Calculated properties

Mg2MnRh3 (Cmmm) by r²SCAN → mean Bader basin volume (Mg) 5.1 Å³, mean Bader basin volume (Mn) 10.8 Å³, mean Bader basin volume (Rh) 21.8 Å³
Br6 I2 Se1 (C2/c) by r²SCAN+rVV10 → mean Bader charge (Se) 0.74 e, mean Bader charge (I) 0.28 e, mean Bader charge (Br) -0.22 e
Ag1 Tc2 Ti3 (P4/mmm) by r²SCAN → plasma frequency 4.06 eV, rms Fermi velocity 3.72 ×10⁵ m/s, resistivity times mean free path 11.9 ×10⁻¹⁶ Ω m², lowest plasma frequency 3.90 eV, highest plasma frequency 4.37 eV, resistivity times mean free path along best axis 10.6 ×10⁻¹⁶ Ω m²
Ag1 Pt2 Rh1 (R-3m) by r²SCAN → resistivity times mean free path along worst axis 12.3 ×10⁻¹⁶ Ω m², spin polarisation of current 3 %
Ca1 Cu3 Ni4 O12 (Im-3) by r²SCAN+U → elastic constant (C11) 322 GPa, elastic constant (C12) 127 GPa, elastic constant (C44) 93.7 GPa
K2CaMgF6 (P4/mmm) by r²SCAN → mean Bader basin volume (K) 19.3 Å³, mean Bader basin volume (Ca) 10.8 Å³, mean Bader basin volume (Mg) 4.5 Å³, mean Bader basin volume (F) 15.7 Å³
Mg1 Pd2 Sc2 (P4/mbm) by r²SCAN → computed band gap 0.0 eV
Au1 Ge1 Pd2 Sr1 (P4/nmm) by r²SCAN → computed band gap 0.0 eV
CsPbVO4 (P21/m) by r²SCAN → nearest neighbours (V–O) 1.68 Å, nearest neighbours (Pb–O) 2.31 Å, nearest neighbours (Cs–O) 3.15 Å
yttrium heptatantalate (YTa7O19) (P-6c2) by r²SCAN → electrons per atom (filled shells, Y 4d) 1.0, band centre from the valence band top (filled shells, Y 4d) -2.71 eV, electrons per atom (filled shells, Ta 5d) 2.3, band centre from the valence band top (filled shells, Ta 5d) -3.77 eV, electrons per atom (filled shells, O 2p) 4.9, band centre from the valence band top (filled shells, O 2p) -2.38 eV
Cu2MgS2 (P-3m1) by r²SCAN → mean electron mass 0.20 electron masses
B12 H12 Hg2 (P21/c) by r²SCAN → mean Bader basin volume (Hg) 28.4 Å³, mean Bader basin volume (B) 6.7 Å³, mean Bader basin volume (H) 10.6 Å³